We ran r2SCAN+rVV10 on a vacuum-separated Hf0.5Zr0.5O2 (101) slab containing 6 cation planes and constructed from the tetragonal structure (space group P42/nmc) (indices on the 3.6×3.6×5.2 Å cell, Hf/Zr in alternate planes, no passivation, 2 Ga_Hf and 1 V_O per 45 Å² supercell, dopants in the top cation layer) (remark: not checked against measurements; the doped film is only metastable) and found that its mean effective coordination number (ECoN) of Ga is 4.4, its average nearest-neighbor bond length of Ga is 1.906 angstrom, its average Bader charge on the gallium atoms is 1.91 e, its smallest gallium–gallium spacing is 2.94 angstrom, its distance from the O vacancy to the nearest Ga atom is 1.90 angstrom and its mean change of the bond vectors well away from the dopants is 0.02 angstrom.